Within DD-r²SCAN, an Ag-for-Si substitution (Ag_Si) in zinc-blende GeSi (F-43m) (an ordered alloy, net spin 2 μB at charge -1 and 1 μB at charge -2) (remark: the spin is unsure; such values missed their lab check) is found to have an emission linewidth at 0 K for electron capture by the -1 charge state of 0.06 eV.

A defect pair of a N-for-O substitution and a vacant O site (N_O–Va_O) in baddeleyite-type HfO2 (on the O site with 4 Hf neighbours at a mean 2.20 Å and the O site with 3 Hf neighbours at a mean 2.08 Å, net spin 0 μB at charge +1 and 1 μB at charge 0) was studied in DD-r²SCAN (remark: such values missed their lab check), where its emission linewidth at 0 K for electron capture by the +1 charge state equals 0.50 eV.

Within HISS, a defect pair of an Al-for-Si substitution and an As-for-Si substitution (Al_Si–As_Si) in alpha-quartz O2Si (P3_221) (net spin 0 μB at charge 0 and 1 μB at charge -1) (remark: one charge is never the lowest (negative U); such values missed their lab check) is found to have an emission linewidth at 0 K for hole capture by the -1 charge state of 0.76 eV.

Within DFT-HSE06, a defect pair of a C-for-O substitution and a vacant O site (C_O–Va_O) in beta-Ga2O3 (C2/m) (on the O site with 3 Ga neighbours at a mean 1.91 Å and the O site with 4 Ga neighbours at a mean 2.01 Å, net spin 0 μB at charge 0 and 1 μB at charge -1) (remark: one charge is never the lowest (negative U); one vibration describes it poorly; the host also self-traps holes; such values missed their lab check) is found to have an emission linewidth at 0 K for hole capture by the -1 charge state of 0.45 eV.

A defect pair of an Al substitutional and a Se substitutional (Al_Si–Se_Si) in Si (net spin 0 μB at charge +1 and 1 μB at charge 0) was studied in HISS (remark: such values missed their lab check), where its emission linewidth at 0 K for electron capture by the +1 charge state equals 0.07 eV and its emission linewidth at 0 K for hole capture by the 0 charge state equals 0.08 eV.

An O-for-C substitution (O_C) in zinc-blende CSi (net spin 0 μB at charge +2 and 1 μB at charge +1) was studied in DFT-r2SCAN (remark: such values missed their lab check), where its emission linewidth at 0 K for hole capture by the +1 charge state equals 0.26 eV.

Within DD-r²SCAN, a Ti-for-Hf substitution (Ti_Hf) in HfO4Zr (Pc) (net spin 0 μB at charge 0 and 1 μB at charge -1) (remark: such values missed their lab check) is found to have an emission linewidth at 0 K for electron capture by the 0 charge state of 0.59 eV.

A defect pair of a H interstitial and a H interstitial (H_i–H_i) in beta-N4Si3 (net spin 1 μB at charge -1 and 0 μB at charge -2, in a metastable form at charge -1) was studied in DFT-HSE06 (remark: one charge is never the lowest (negative U); the pair isn't bound at some charges; such values missed their lab check), where its emission linewidth at 0 K for electron capture by the -1 charge state equals 0.92 eV and its emission linewidth at 0 K for hole capture by the -2 charge state equals 0.55 eV.

Within DFT-HSE06, a defect pair of a Si-for-Ga substitution and a vacant Ga site (Si_Ga–Va_Ga) in GaN (net spin 1 μB at charge -1 and 0 μB at charge -2) (remark: such values missed their lab check) is found to have an emission linewidth at 0 K for electron capture by the -1 charge state of 0.43 eV and an emission linewidth at 0 K for hole capture by the -2 charge state of 0.34 eV.

Within DFT-HSE06, a defect pair of a F-for-O substitution and a vacant O site (F_O–Va_O) in sapphire (Al2O3) (net spin 0 μB at charge +3 and 1 μB at charge +2, in a metastable form at charge +2) (remark: the pair isn't bound at some charges; such values missed their lab check) is found to have an emission linewidth at 0 K for electron capture by the +3 charge state of 0.75 eV and an emission linewidth at 0 K for hole capture by the +2 charge state of 0.77 eV.

C on Ge's site next to N on Ge's site in diamond-cubic Ge (Fd-3m) (net spin 1 μB at charge 0 and 0 μB at charge -1) was studied in DFT-r2SCAN (remark: such values missed their lab check), where its emission linewidth at 0 K for electron capture by the 0 charge state equals 0.09 eV.

A Nb-for-Ga substitution (Nb_Ga) in GaP (net spin 1 μB at charge +1 and 2 μB at charge 0) was studied in DFT-r2SCAN (remark: such values missed their lab check), where its emission linewidth at 0 K for electron capture by the +1 charge state equals 0.13 eV and its emission linewidth at 0 K for hole capture by the 0 charge state equals 0.13 eV.

Within DD-r²SCAN, Rh on In's site in bixbyite In2O3 (Ia-3) (on the In site with 6 O neighbours at a mean 2.18 Å, net spin 2 μB at charge +2 and 1 μB at charge +1) (remark: such values missed their lab check) is found to have an emission linewidth at 0 K for electron capture by the +2 charge state of 0.49 eV.

A vacancy of Y in cubic Y2O3 (Ia-3) (on the Y site with 6 O neighbours at a mean 2.28 Å, net spin 2 μB at charge +1 and 1 μB at charge 0) was studied in DFT-HSE06 (remark: such values missed their lab check), where its emission linewidth at 0 K for electron capture by the +1 charge state equals 0.56 eV.

Within DFT-HSE06, a defect pair of a Be-for-Al substitution and a vacant N site (Be_Al–Va_N) in AlN (net spin 0 μB at charge 0 and 1 μB at charge -1) (remark: such values missed their lab check) is found to have an emission linewidth at 0 K for hole capture by the -1 charge state of 0.54 eV.

A C-for-O substitution (C_O) in monoclinic O2Zr (on the O site with 3 Zr neighbours at a mean 2.09 Å, net spin 1 μB at charge +5 and 0 μB at charge +4, in a metastable form at charge +4) was studied in DFT-HSE06 (remark: it has rearranged away from the named sites; one charge is never the lowest (negative U); the host also self-traps holes; such values missed their lab check), where its emission linewidth at 0 K for hole capture by the +4 charge state equals 0.65 eV.

Within DFT-HSE06, the Si–vacancy pair (Si_C–Va_C) in cubic diamond (C) (net spin 1 μB at charge +1 and 2 μB at charge 0) (remark: such values missed their lab check) is found to have an emission linewidth at 0 K for electron capture by the +1 charge state of 0.15 eV.

A Tc-for-In substitution (Tc_In) in InP (net spin 2 μB at charge +2 and 1 μB at charge +1) was studied in HISS (remark: such values missed their lab check), where its emission linewidth at 0 K for electron capture by the +2 charge state equals 0.13 eV.